Calculated properties

## PdZr₂Ge (space group P4/mmm)
rev-vdW-DF2 results
volume: 18 Å³ per atom

## ordered GaAs₀.₅Sb₀.₅ (space group R3̄m), in the unit cell of Al₂AsSb
SOGGA11 results
density of states within about 0.2 eV of the Fermi level: 0.438 states/eV per atom
mean Fermi velocity: 9.649 10⁵ m/s